InScCl6 (space group C2) by rev-vdW-DF2 => lowest optical phonon at the zone centre (negative if imaginary) 73.05 cm⁻¹
TlSb<sub>2</sub> (space group P6/mmm, #191) by MACE-MPA-0 (machine-learned potential) => lowest optical phonon at the zone centre (negative if imaginary) 22.74 cm⁻¹
Zr<sub>6</sub>AgAu (space group Pm-3, #200) by PET-MAD-S 1.6 (machine-learned potential) => lowest optical phonon at the zone centre (negative if imaginary) 82.22 cm⁻¹
CuNiSn8 (space group C222) by PET-OMat-S (machine-learned potential) => lowest optical phonon at the zone centre (negative if imaginary) 43.18 cm⁻¹
Li<sub>2</sub>MgY<sub>3</sub>S<sub>6</sub> (space group C2/m, #12) by PET-OMat-S (machine-learned potential) => lowest optical phonon at the zone centre (negative if imaginary) 103.4 cm⁻¹
LiLa2AuO2Te2 (space group P-4m2) by PBEsol => lowest optical phonon at the zone centre (negative if imaginary) 39.51 cm⁻¹
RhNi<sub>7</sub> (space group Fm-3m, #225) by PET-OMat-S (machine-learned potential) => lowest optical phonon at the zone centre (negative if imaginary) 120.2 cm⁻¹
SrMnZnAs (space group P4/nmm, #129) by MACE-MPA-0 (machine-learned potential) => lowest optical phonon at the zone centre (negative if imaginary) 33.92 cm⁻¹
Ba2BiSb3Se8 (space group Cm) by MACE-MPA-0+D3(BJ) (machine-learned potential) => lowest optical phonon at the zone centre (negative if imaginary) -63.21 cm⁻¹
MgTiFe4 (space group F-43m) by EAM (force field) => lowest optical phonon at the zone centre (negative if imaginary) 137.6 cm⁻¹
K<sub>2</sub>Al<sub>2</sub>Se<sub>3</sub>S (space group Pm, #6) by PBEsol => lowest optical phonon at the zone centre (negative if imaginary) 28.59 cm⁻¹, onset of strong absorption (10 per μm) 3.781 eV, reflectance at 589 nm 14.36 %, refractive index at 589 nm 2.220, extinction coefficient at 589 nm 0.000, refractive index at 193 nm 2.116
V<sub>3</sub>Hf<sub>2</sub>Ta<sub>3</sub>C<sub>8</sub> (space group P2/m, #10) by r2SCAN => lowest optical phonon at the zone centre (negative if imaginary) 89.16 cm⁻¹
Sm<sub>2</sub>Au<sub>2</sub>In (space group Cmmm, #65) by MACE-MPA-0 (machine-learned potential) => lowest optical phonon at the zone centre (negative if imaginary) 51.13 cm⁻¹
Sc<sub>5</sub>PdSi<sub>4</sub> (space group P4/mmm, #123) by PET-OMat-S (machine-learned potential) (remark: doubtful: the cell's symmetry or starting geometry may have kept it from a lower structure) => lowest optical phonon at the zone centre (negative if imaginary) 51.85 cm⁻¹
Ge<sub>2</sub>STe (space group R3m, #160), -1.5% biaxial strain in the (0001) plane by MACE-MPA-0 (machine-learned potential) (remark: doubtful: it relaxed to a cell whose proportions differ from the given one's by over 8%) => lowest optical phonon at the zone centre (negative if imaginary) 61.18 cm⁻¹
In<sub>2</sub>ScBN<sub>4</sub> (space group R3m, #160) by PET-OMAD-S (machine-learned potential) => lowest optical phonon at the zone centre (negative if imaginary) -175.7 cm⁻¹
cubic LaTiO<sub>3</sub> (space group Pm-3m, #221) by PBEsol => lowest optical phonon at the zone centre (negative if imaginary) 73.74 cm⁻¹
Ta<sub>5</sub>Mn<sub>4</sub>Co (space group P4/mmm, #123) by PET-OMat-S (machine-learned potential) => lowest optical phonon at the zone centre (negative if imaginary) 49.76 cm⁻¹
CuAu<sub>6</sub>In<sub>2</sub> (space group C2/m, #12) by SevenNet-l3i5 (machine-learned potential) => lowest optical phonon at the zone centre (negative if imaginary) 27.51 cm⁻¹
Fe<sub>2</sub>AlSi (space group P4/mmm, #123) by PBEsol => lowest optical phonon at the zone centre (negative if imaginary) 217.2 cm⁻¹
HfZrIr<sub>2</sub>Co<sub>2</sub>Pb<sub>2</sub> (space group P-4m2, #115) by MACE-MPA-0 (machine-learned potential) => lowest optical phonon at the zone centre (negative if imaginary) 77.49 cm⁻¹
ScMnFe<sub>2</sub>C (space group P4/mmm, #123) by PET-OMat-S (machine-learned potential) => lowest optical phonon at the zone centre (negative if imaginary) 141.3 cm⁻¹
PdTe (space group Fm-3m, #225), +1.5% biaxial strain in the (001) plane, other dimensions held by PET-OMat-S (machine-learned potential) => lowest optical phonon at the zone centre (negative if imaginary) 108.3 cm⁻¹
FeCo<sub>3</sub>Pd (space group Imm2, #44) by EAM (force field) => lowest optical phonon at the zone centre (negative if imaginary) 85.07 cm⁻¹
In<sub>3</sub>P<sub>2</sub>As (space group Immm, #71) by GFN1-xTB (tight binding) => lowest optical phonon at the zone centre (negative if imaginary) 65.02 cm⁻¹
TiPtAl<sub>2</sub> (space group P2<sub>1</sub>/m, #11) by PBEsol => lowest optical phonon at the zone centre (negative if imaginary) 83.67 cm⁻¹
SnGe2SiO8 (space group Cmmm) by PBEsol => lowest optical phonon at the zone centre (negative if imaginary) 147.8 cm⁻¹, mean electronic relative permittivity 4.239, long-wavelength refractive index (mean over directions) 2.059
Au<sub>2</sub>Mg (space group P6<sub>3</sub>/mmc, #194) by EAM (force field) => lowest optical phonon at the zone centre (negative if imaginary) -65.79 cm⁻¹
Ta<sub>3</sub>Mn<sub>2</sub>Pd (space group P4/mmm, #123) by MACE-MPA-0 (machine-learned potential) => lowest optical phonon at the zone centre (negative if imaginary) 58.61 cm⁻¹
BaSiCl6 (space group Fm-3m) by PET-MAD-S 1.6 (machine-learned potential) => lowest optical phonon at the zone centre (negative if imaginary) -47.09 cm⁻¹
SrPdF5 (space group Immm) by SevenNet-0 (machine-learned potential) (remark: doubtful: it relaxed to a cell whose proportions differ from the given one's by over 8%) => lowest optical phonon at the zone centre (negative if imaginary) -32.19 cm⁻¹
Ca<sub>2</sub>MnS<sub>3</sub> (space group P-3m1, #164) by MACE-MPA-0 (machine-learned potential) (remark: not the ground state) => lowest optical phonon at the zone centre (negative if imaginary) 73.34 cm⁻¹